{"formula": "gaseous OsH3", "case": "name: osmium trihydride", "xc": "ωB97X-D3(BJ)", "osmium–hydrogen distance (centre to ligand) [Å]": 1.587, "angle H-Os-H [deg]": 104}